Q: What does HSE06 give for tetragonal ZnSc2SnN4 (I-4)?
A: The calculated VBM–CBM gap is 3.34 eV.